Computed values

Ti2PtPd (space group No. 6) by EAM (force field) (remark: doubtful) → isotropic shear modulus μ (Hill approximation) 35.42 GPa, VRH Young's modulus 98.60 GPa, νH 0.392, longitudinal sound speed in the polycrystalline material 4.452 km/s, transverse elastic wave velocity in the polycrystal 1.876 km/s, Debye temperature from elastic constants 248.6 K
In2Sb2STe5, freestanding sheet by DFT (LDA) (remark: doubtful: it includes the strain energy of another functional's geometry) → E_f -0.17 eV atom⁻¹
VMnCoS4 (space group No. 8), uud spin arrangement by DFT-PBEsol → magnetic moment 0.07 μ_B/atom
Al2PtRh (space group No. 123) by LAK → E_f -1.06 eV atom⁻¹